Crystal	Space group	Method	Result
barium calcium tungstate (Ba2CaWO6)	C2/m, monoclinic	DFT (r2SCAN)	absolute value of the nuclear quadrupole coupling constant of calcium 0.234 MHz; Ca NQR frequency ν_NQR (highest line) 0.046 MHz; EFG V_zz (W) 0.68 ×10²¹ V/m²; tungsten electric field gradient (EFG) asymmetry parameter 0.44
BaPt4In4	P42/nmc	DFT (r2SCAN)	Bader partial charge averaged over Ba sites 1.41 e; Bader partial charge averaged over Pt sites -1.05 e; Bader partial charge averaged over In sites 0.70 e